With GGA-PBEsol, we obtain for La₂Tl₂SSe₃ (P3m1) an elastic constant C13 of 28.82 GPa, an elastic constant C33 of 61.12 GPa, an elastic constant C44 of 20.27 GPa, a Poisson's ratio (Hill average) of 0.300, a longitudinal speed of sound in a polycrystal of 3.172 km/s and a transverse speed of sound in a polycrystal of 1.697 km/s.
Calculations on lithium tetraiodoaluminate (I4̄) with N12 (remark: doubtful: it relaxed to a cell whose proportions differ from the given one's by over 8%) yield an elastic constant C13 of 1.66 GPa, an elastic constant C33 of 4.77 GPa, an elastic constant C44 of 2.16 GPa, a Poisson's ratio (Hill average) of 0.128, a longitudinal speed of sound in a polycrystal of 1.104 km/s and a transverse speed of sound in a polycrystal of 0.721 km/s.
Calculations on MgTl₂O₂ (R3̄m) with rev-vdW-DF2 yield an elastic constant C13 of 14.10 GPa, an elastic constant C33 of 47.60 GPa, an elastic constant C44 of 8.26 GPa and a Poisson's ratio (Hill average) of 0.294.
With r²SCAN, we obtain for TiRuAl₂ (P6̄m2) an elastic constant C13 of 98.54 GPa, an elastic constant C33 of 289.7 GPa, an elastic constant C44 of 114.2 GPa, a Poisson's ratio (Hill average) of 0.246, a longitudinal speed of sound in a polycrystal of 6.982 km/s and a transverse speed of sound in a polycrystal of 4.051 km/s.
With GGA-PBEsol, we obtain for TaCuGe₂ (P4/mmm) an elastic constant C13 of 132.4 GPa, an elastic constant C33 of 214.9 GPa, an elastic constant C44 of 73.40 GPa and a Poisson's ratio (Hill average) of 0.422.
Calculations on Ti₂TaSb (P4/mmm) with r²SCAN yield an elastic constant C13 of 86.12 GPa, an elastic constant C33 of 289.2 GPa, an elastic constant C44 of 84.54 GPa, a Poisson's ratio (Hill average) of 0.270, a longitudinal speed of sound in a polycrystal of 5.236 km/s and a transverse speed of sound in a polycrystal of 2.940 km/s.
With GGA-PBEsol, we obtain for NbNi₂Zn (P4/mmm) an elastic constant C13 of 163.5 GPa, an elastic constant C33 of 234.9 GPa, an elastic constant C44 of 125.2 GPa, a Drude plasma energy (mean over directions) of 5.397 eV, a Drude plasma energy (in the basal plane) of 5.688 eV and a Drude plasma energy (along c) of 4.762 eV.
With GGA-PBEsol, we obtain for V₂MoPd (P4/mmm) an elastic constant C13 of 158.7 GPa, an elastic constant C33 of 320.3 GPa, an elastic constant C44 of 73.59 GPa, a Drude plasma energy (mean over directions) of 4.757 eV, a Drude plasma energy (in the basal plane) of 4.701 eV and a Drude plasma energy (along c) of 4.867 eV.